First-principles data

HISS gives a native O interstitial (O_i) in HfZrO4 [No. 7] (net spin 0 μB at charge +2 and 1 μB at charge +1, in a metastable form at charge +2) (remark: a lower electronic state was found; one charge is never the lowest (negative U); one vibration describes it poorly; the host also self-traps holes; such barriers missed their lab check, and real ones can be far lower) a classical thermal barrier for hole capture from the 1D configuration-coordinate model, starting charge state +1 of 0.58 eV.

RPBE//r2SCAN+rVV10 predicts that the reaction Mg(NH2)* + F* + NH3(g) → Mg(NH2)2* + HF(g) at a top Mg atom (originally bonded to 5 F) on MgF2(110) facet (1.58 nm² cell) (remark: not checked against measurements; a state may be metastable) has an energy change on ligand uptake of 2.00 eV.